Computed values

Crystal; System; Functional; ΔZPE‡ (relative to the adsorbed state) [eV]; ZPE correction to the transition-state energy relative to the separated reactants [eV]; Zero-point contribution to the adsorption energy of the reactant [eV]; Zero-point correction ΔE_ZPE to the energy of reaction from isolated reactants to isolated products [eV]
α-cristobalite SiO2(101) with 4.9 single silanols per nm²; etch step (*NH)SiF2(CH3) + HF(g) → *NH2 + SiF3(CH3)(g) (HF breaking the last Si-N back bond), 1.63 nm² cell; r²SCAN+rVV10; 0.04; 0.13; 0.08; 0.07